First-principles data

Si in place of C close to the boundary between the SiO2 film and the 4H-SiC(11-20) substrate, 0.5 Å into the 4H-SiC from interface 1, at a site bonded to 4 Si by HISS (remark: one site in one model; one charge is only metastable; includes a wider rearrangement of the stack; involves a charge that breaks a bond of the interface's own; the same calculation in HSE06 missed its lab check) => thermodynamic transition level ε(0/-1) relative to the 4H-SiC valence band maximum 3.81 eV